First-principles data

In4Pd2Li (P4/mmm) by r2SCAN => enthalpy of formation -0.51 eV atom⁻¹
In2CuAgTe2Se2 (C2) by r2SCAN+rVV10 => enthalpy of formation -0.41 eV atom⁻¹